DFT results

[EAM (force field)] CoNiCu intermetallic [#107]: Voigt–Reuss–Hill shear modulus = 70.78 GPa, E_VRH = 184.6 GPa, elastic tensor component C11 = 278.8 GPa, elastic tensor component C12 = 64.73 GPa, elastic tensor component C13 = 129.8 GPa, elastic tensor component C33 = 207.5 GPa
[DFT (r2SCAN)] (111) NaTl-type LiZn surface, t_film = 3.5 Å (remark: doubtful): density of states within about 0.2 eV of the Fermi energy = 0.539 states/eV per atom
[DFT (PBEsol)] Hg₂In intermetallic [#139]: cell length a = 3.671 Å, c-axis lattice parameter = 10.72 Å, crystallographic density D_x = 11.86 g/cm³, mean nearest-neighbour (NN) spacing = 3.141 Å, minimum distance between any two atoms = 3.131 Å
[DFT-LDA] PbSi7 [R3m]: density of states within about 0.2 eV of the Fermi energy = 0.148 states/eV per atom
[DFT (PBE)] (001) rock-salt silver chloride surface [#225], t_film = 14.0 Å: VBM depth below vacuum = 5.53 eV [observed: AgCl (Fm-3m): ionisation energy 7.55 eV (UPS)]
[optB88-vdW] Ni₃Fe intermetallic, slab cut parallel to the (111) plane, around 8 angstroms thick, outermost nickel swapped out for platinum: theoretical band gap E_g = 0.00 eV
[DFT (PBEsol)] vanadium niobium oxide (VNbO₄) [#44], N_O center (next to 1 Nb and 1 V), 25% N substitution: cell length a = 3.736 Å, lattice parameter b = 5.913 Å, c-axis lattice parameter = 9.256 Å, ⟨d⟩ from the doped site to its 2 NNs = 1.791 Å, relative change in mean atomic volume = -3.025 %
[DFT-LDA] SnGeSSe [#11]: average electron effective mass = 0.21 m_0
[DFT (PBEsol)] HfZr2S6 [P-3m1]: ΔH_f = -1.39 eV atom⁻¹
[DFT (PBE)] BN (boron nitride) [#42], ultrathin sheet, number of layers: 2: VBM depth below vacuum = 5.75 eV
[DFT (PBE)] In₄GaSb₂As₃ [#8] (remark: doubtful: it includes the strain energy of another functional's geometry): ΔH_f = -0.18 eV atom⁻¹
[DFT (PBEsol)] (0001) hexagonal rubidium antimonide surface [#194], t_film = 22.3 Å: mean nearest-neighbour (NN) spacing = 3.667 Å, film thickness (nucleus to nucleus) = 20.37 Å, minimum distance between any two atoms = 3.629 Å
[SevenNet-l3i5 (machine-learned potential)] ordered Ge₀.₅Si₀.₅O₂ [#20], Fᵢ⁰ center, 24-atom supercell, referenced to the pure elements: defect formation energy = 0.03 eV
[revPBE+D3] Al2PSb [Cm]: ΔH_f = -0.37 eV atom⁻¹
[DFT (PBE)] PtSiSe₂TeS [#8], ultrathin sheet, number of layers: 2 (remark: doubtful): E_vac − E_CBM = 5.28 eV
[PW91] CoPd [Fd-3m]: total magnetic moment per atom = 1.07 μB/atom [observed: CoPd (Fm-3m): saturation moment per atom 1.16 μB (extrapolated to 0 K and infinite field, magnetic induction)]
[DFT (r2SCAN)] Cs3P2Cl9 [P-3m1], neutral P vacancy, 28-atom cell, from the pure elements: defect formation energy = 2.92 eV
[DFT-LDA] (112̄0) B₂NP surface [#156], t_film = 5.8 Å (remark: doubtful: it includes the strain energy of another functional's geometry): E_surf = 0.08 J/m2
[DFT (r2SCAN)] (101̄0) ordered Hf₀.₅Ti₀.₅C surface [#166], t_film = 5.5 Å: work function = 4.01 eV
[optB88-vdW] IrTe2 [C2/m], (100) surface, 10.1 Å film: density of states within about 0.2 eV of the Fermi energy = 0.567 states/eV per atom
[GLLB-SC] magnesium cadmium zinc telluride (MgCdZn₂Te₄) [#8]: theoretical band gap E_g = 2.21 eV
[DFT (PBEsol)] NbWCN [#25], ε_biaxial = -4.5%, strain plane (010) in the ordered-cell basis: cell length a = 2.711 Å, lattice parameter b = 3.018 Å, c-axis lattice parameter = 4.848 Å
[DFT (r2SCAN)] (100) W₂MoGe₂Si₄ surface [#42], t_film = 9.2 Å: mean nearest-neighbour (NN) spacing = 2.537 Å, film thickness (nucleus to nucleus) = 7.307 Å, minimum distance between any two atoms = 2.494 Å
[DFT (PBEsol)] AlSb [Cmcm], (110) surface, 16.7 Å film: E_surf = 0.50 J/m2